Computed values

[ωB97M-V//ωB97X-D3(BJ)] gas-phase DI channel e⁻ + CHClI2 → 2e⁻ + CHClI⁺ + I: minimum energy thermochemically required for the reaction at 0 K = 9.81 eV
[ωB97M-V//ωB97X-D3(BJ)] electron-impact dissociative attachment of TiCl3(NSi2H6) gas forming TiCl2(NSi2H6) and Cl⁻ (remark: not checked against measurements): minimum energy thermochemically required for the reaction at 0 K = 0.29 eV
[B2GP-PLYP-D3(BJ)//ωB97X-D3(BJ)] gas-phase dissociative electron attachment e⁻ + SiMe2(NEtMe) → SiMe2⁻ + NEtMe (remark: not checked against measurements): minimum energy thermochemically required for the reaction at 0 K = 2.53 eV
[PBE0-D3(BJ)//ωB97X-D3(BJ)] the gas-phase ion-pair formation e⁻ + Ni(C2Me2)(CO)2 → Ni(C2Me2)(CO)⁻ + CO⁺ + e⁻, C2Me2: 2-butyne (remark: not checked against measurements; the double hybrid and the other functionals disagree): minimum energy thermochemically required for the reaction at 0 K = 15.12 eV
[PBE0-D3(BJ)//ωB97X-D3(BJ)] gas-phase ion-pair formation e⁻ + HN3 → N2H⁻ (as loosely held pieces) + N⁺ + e⁻, parent molecule: hydrazoic acid (remark: not checked against measurements): minimum energy thermochemically required for the reaction at 0 K = 18.54 eV
[PBE0-D3(BJ)//ωB97X-D3(BJ)] gas-phase dissociative electron attachment e⁻ + HfCl3(OEt) → HfCl2(OEt)⁻ + Cl (remark: not checked against measurements): minimum energy thermochemically required for the reaction at 0 K = 4.42 eV
[B2GP-PLYP-D3(BJ)//ωB97X-D3(BJ)] gas-phase dissociative ionization e⁻ + Ni(PMe3) → Ni⁺ + PMe3 + 2 e⁻ (remark: not checked against measurements; a ground state's spin is unsure): minimum energy thermochemically required for the reaction at 0 K = 10.00 eV
[ωB97M-V//ωB97X-D3(BJ)] gas-phase electron-impact dissociative ionization SiClBrI + e⁻ → I⁺ + SiClBr + 2e⁻ (remark: not checked against measurements): minimum energy thermochemically required for the reaction at 0 K = 11.53 eV
[CCSD(T)//ωB97X-D3(BJ)] gas-phase dissociative electron attachment e⁻ + YHEt2 → YEt2⁻ (rearranged) + H (remark: not checked against measurements): minimum energy thermochemically required for the reaction at 0 K = 2.12 eV
[ωB97M-V//ωB97X-D3(BJ)] gas-phase electron-impact dissociative ionization SiH2I + e⁻ → I⁺ + SiH2 + 2e⁻ (remark: not checked against measurements): minimum energy thermochemically required for the reaction at 0 K = 12.42 eV
[PBE0-D3(BJ)//ωB97X-D3(BJ)] gas-phase dissociative ionization e⁻ + AlCl3(NMe3) → AlCl2(NMe3)⁺ + Cl + 2 e⁻ (remark: not checked against measurements): minimum energy thermochemically required for the reaction at 0 K = 11.14 eV
[ωB97M-V//ωB97X-D3(BJ)] reaction WSCl2(g) + e⁻ → WCl2⁻(g) + S(g) (remark: not checked against measurements; a ground state's spin is unsure): minimum energy thermochemically required for the reaction at 0 K = 3.30 eV
[r2SCAN-D4//ωB97X-D3(BJ)] gas-phase dissociative ionization e⁻ + ZrCpH3 → ZrH3⁺ + Cp + 2 e⁻ (remark: not checked against measurements): minimum energy thermochemically required for the reaction at 0 K = 12.02 eV
[ωB97M-V//ωB97X-D3(BJ)] polar dissociation of an isolated InCl2(NH3) molecule to InCl2⁻ and NH3⁺ by electron impact (remark: not checked against measurements): minimum energy thermochemically required for the reaction at 0 K = 7.71 eV
[ωB97M-V//ωB97X-D3(BJ)] the gas-phase dissociative ionization e⁻ + TiBr4 → TiBr3⁺ + Br + 2 e⁻ (remark: not checked against measurements): minimum energy thermochemically required for the reaction at 0 K = 11.78 eV
[r2SCAN-D4//ωB97X-D3(BJ)] gas-phase dissociative electron attachment e⁻ + SiMe3(NHSiMe3) → SiMe3 + NHSiMe3⁻ (remark: not checked against measurements): minimum energy thermochemically required for the reaction at 0 K = 2.98 eV
[PBE0-D3(BJ)//ωB97X-D3(BJ)] gas-phase DI channel e⁻ + SbH2Cl → 2e⁻ + SbH2⁺ + Cl (remark: not checked against measurements): minimum energy thermochemically required for the reaction at 0 K = 11.94 eV
[ωB97M-V//ωB97X-D3(BJ)] polar dissociation of an isolated PH2F molecule to PHF⁺ and H⁻ by electron impact (remark: not checked against measurements): minimum energy thermochemically required for the reaction at 0 K = 11.79 eV
[CCSD(T)//ωB97X-D3(BJ)] gas-phase DI channel e⁻ + HfCl(NH3) → 2e⁻ + Hf(NH3)⁺ + Cl (remark: not checked against measurements; spin-contaminated): minimum energy thermochemically required for the reaction at 0 K = 10.89 eV
[r2SCAN-D4//ωB97X-D3(BJ)] the gas-phase dissociative electron attachment e⁻ + Ru(C2H4)(CO) → Ru(C2H4)⁻ + CO (remark: not checked against measurements; a ground state's spin is unsure): minimum energy thermochemically required for the reaction at 0 K = 1.75 eV
[r2SCAN-D4//ωB97X-D3(BJ)] dissociative electron capture by gaseous InCl3(OH2) to form the InCl3⁻ anion and neutral H2O (remark: not checked against measurements): minimum energy thermochemically required for the reaction at 0 K = -1.71 eV
[CCSD(T)//ωB97X-D3(BJ)] gas-phase reaction e + SO(OH)2 → OH⁺ + SO(OH) + 2e, parent molecule: sulfurous acid (remark: not checked against measurements): minimum energy thermochemically required for the reaction at 0 K = 16.06 eV
[r2SCAN-D4//ωB97X-D3(BJ)] gas-phase dissociative electron attachment e⁻ + AlMe2(hfac) → AlMe2⁻ + hfac, hfac: hexafluoroacetylacetonato (remark: not checked against measurements): minimum energy thermochemically required for the reaction at 0 K = 5.16 eV
[ωB97M-V//ωB97X-D3(BJ)] gas-phase dissociative electron attachment e⁻ + IrMe → Ir⁻ + CH3 (remark: not checked against measurements): minimum energy thermochemically required for the reaction at 0 K = 1.45 eV